FeCoPdPt [I-4m2]
functional: r2SCAN meta-GGA
modulus of rigidity (G): 78.9 GPa
Young's modulus of elasticity: 209 GPa
transverse contraction ratio: 0.33
mass density: 12.8 g/cc
K: 200 GPa
universal anisotropy index A^U: 2.2

Pr3Al4Si6 [P-3m1]
functional: r2SCAN meta-GGA
bare conduction-electron plasma energy Ep: 3.65 eV
lowest bare plasma energy over all polarisations: 1.33 eV
lowest plasmon excitation energy: 14.92 eV
solar-weighted absorptance of an optically thick sample: 47 %
daylight transmission at 10 nm thickness: 24 %
bandwidth of hyperbolic dispersion: 0.16 eV